DFT results

Calculations on an N atom (in C8H25HfN4; bonded to H, 2 C and Hf; donating an H bond to O) of reacted Hf(NMe2)4 (turned into C8H25HfN4 (with H from the slab, on O)) on hydroxylated wurtzite-phase ZnO(10-10) carrying 3.0 terminal and 3.0 bridging OH with 3.0 co-adsorbed H$_{2}$O per nm² (coverage 0.75 per nm²) with r2SCAN+rVV10 (remark: other products may be lower) yield a bonded N–H distance of 1.04 Å, a bonded N–C distance of 1.47 Å, a bonded N–Hf distance of 2.41 Å, a H-to-acceptor separation in the H bond donated to oxygen of 1.80 Å and a height above the topmost non-hydrogen atom of the adsorbate-free surface of 2.0 Å.

With r2SCAN+rVV10, we obtain for a surface N atom (bonded to H and 3 Ti, and to Zr of the adsorbate; 0.1 Å above the adsorbate-free surface's top heavy atom; one of 2 alike) beside the adsorbed product of the step N-H* + Zr(NMe2)4 → N-Zr(NMe2)3* + HNMe2 on (111)-oriented TiN with one NH on every N site of the next growth layer (coverage 1.08 per nm²) (remark: an idealized termination; the product may have lower forms) a bonded N–H distance of 1.02 Å, a shortest N-Ti bond distance of 2.06 Å, a longest N–Ti bond of 2.14 Å and a N(surface)-Zr(adsorbate) bond distance of 2.49 Å.